(2×1)-reconstructed Si(100) carrying one Cl on every dimer atom, etch step (*Si)GeCl3 + Cl(g) → *Si• + GeCl4(g) (Cl• breaking the last Ge-Si back bond, from the Ge side; once the site has reacted with 2 Cl2; Ge in place of the reacting Si atom), 1.18 nm² cell | r2SCAN+rVV10 (remark: this method missed its lab check on barriers; a lower path may exist; includes the strain of a crowded layer; semilocal DFT tends to lower or remove radicals' barriers) | barrier height measured from the adsorbed state 0.44 eV
a-SiO2 with 4.1 OH/nm², reaction O-H* + O-WF5* → (O)2WF4* + HF (later ligand exchange; following O-H* + WF6 → O-WF5* + HF; the grafted W is bonded to one O of the surface), 1.45 nm² cell | rev-vdW-DF2//r2SCAN+rVV10 (remark: r2SCAN+rVV10 missed its lab check on barriers; one patch of a glass that a learned potential made) | ΔE‡ 1.01 eV | barrier for the back reaction of the adsorbed products 0.59 eV